When the reaction aniline → NHPh* + H* (by N-H scission, opening one of the surface's Si-O bonds) on chlorine-functionalized SiO₂(101) in the α-cristobalite phase with 4.9 Cl per nm² (1.63 nm² cell) is calculated with r2SCAN+rVV10, the q_B(reacting O, TS) from Bader charge analysis is -1.57 e, the q_B(reacting Si, TS) from Bader charge analysis is 3.24 e, the q_B(reacting N, TS) from Bader charge analysis is -1.48 e and the q_B(reacting H, TS) from Bader charge analysis is 0.56 e.
When the reaction Mo(CO)6 → Mo(CO)5* + CO at a full inhibitor layer of benzotriazole (bound by benzotriazole + OH* → C6H4N3* + H2O; 3.6 per nm²), less one molecule per cell, on amorphous Al2O3 with 7.2 OH per nm² (1.11 nm² cell) is calculated with r2SCAN+rVV10 (remark: one patch of a glass that a learned potential made; the slab has a lower form), the q_B(reacting O, TS) from Bader charge analysis is -1.40 e, the q_B(reacting Mo, TS) from Bader charge analysis is 1.41 e and the q_B(reacting C, TS) from Bader charge analysis is 1.19 e.
We ran r2SCAN+rVV10 on the reaction OH* + aniline → NHPh* + H2O (surface group's replacement) on hydroxylated HfO₂ (monoclinic) (-111), 2.3 terminal + 2.3 bridging OH/nm^2 (1.31 nm² cell) and found that its net charge of the reacting O atom from Bader analysis of the transition state is -1.25 e, its net charge of the reacting N atom from Bader analysis of the transition state is -1.28 e and its net charge of the reacting H atom from Bader analysis of the transition state is 0.63 e.